{"formula": "D022 VNi3", "case": "at 300 K", "xc": "DFT-r2SCAN", "cubic forces at classical thermal displacements percent of harmonic": 14, "four phonon percent of heat carrying phonons scattering": 14, "tunnelling percent of conductivity": 1}
{"formula": "PbZnF6", "sg": "R-3", "xc": "DFT-r2SCAN", "highest polar longitudinal frequency [cm-1]": 561}